{"compound": "Sc2CoIn", "space_group": "P4/mmm", "system": "-1.5% biaxial strain in the (100) plane, other dimensions held", "method": "PBEsol", "remark": "without LO-TO splitting", "maximum zone-center phonon frequency (no LO-TO splitting) [cm^-1]": 269}
{"compound": "In3AlAs4", "space_group": "Pm, no. 6", "method": "PBEsol", "remark": "without LO-TO splitting", "maximum zone-center phonon frequency (no LO-TO splitting) [cm^-1]": 334}
{"compound": "As2Se3", "space_group": "Pnma, no. 62", "system": "keeping the As2S3 lattice", "method": "rVV10", "remark": "without LO-TO splitting", "maximum zone-center phonon frequency (no LO-TO splitting) [cm^-1]": 255}
{"compound": "HfTaAlC", "space_group": "P-6m2, no. 187", "method": "PBEsol", "remark": "without LO-TO splitting", "maximum zone-center phonon frequency (no LO-TO splitting) [cm^-1]": 647}
{"compound": "CsNaCd2P2", "space_group": "P-3m1, no. 164", "method": "PBEsol", "remark": "without LO-TO splitting", "maximum zone-center phonon frequency (no LO-TO splitting) [cm^-1]": 272}
{"compound": "InGaZnO4", "space_group": "R3m, no. 160", "system": "at 2.5 GPa", "method": "PBEsol", "remark": "without LO-TO splitting", "maximum zone-center phonon frequency (no LO-TO splitting) [cm^-1]": 640}
{"compound": "TaPd2", "space_group": "Cmcm, no. 63", "system": "-0.8% (001) biaxial strain", "method": "MACE-MPA-0 (machine-learned potential)", "remark": "without LO-TO splitting", "maximum zone-center phonon frequency (no LO-TO splitting) [cm^-1]": 216}
{"compound": "Ge2Sn3S7Se3", "space_group": "P3m1", "method": "rVV10", "remark": "without LO-TO splitting", "maximum zone-center phonon frequency (no LO-TO splitting) [cm^-1]": 335}
{"compound": "ZrAgPdAu", "space_group": "Pmmm, no. 47", "method": "PBEsol", "remark": "without LO-TO splitting", "maximum zone-center phonon frequency (no LO-TO splitting) [cm^-1]": 175}
{"compound": "In2Al5As6Sb", "space_group": "R3m, no. 160", "system": "-0.75% (0001) biaxial strain", "method": "MACE-MPA-0+D3(BJ) (machine-learned potential)", "remark": "without LO-TO splitting", "maximum zone-center phonon frequency (no LO-TO splitting) [cm^-1]": 361}
{"compound": "ZrAg5Ga", "space_group": "P4/mmm, no. 123", "method": "PBEsol", "remark": "without LO-TO splitting", "maximum zone-center phonon frequency (no LO-TO splitting) [cm^-1]": 194}
{"compound": "Sn2Ge4SiC", "space_group": "Fmm2, no. 42", "method": "HSE06", "remark": "without LO-TO splitting", "maximum zone-center phonon frequency (no LO-TO splitting) [cm^-1]": 573}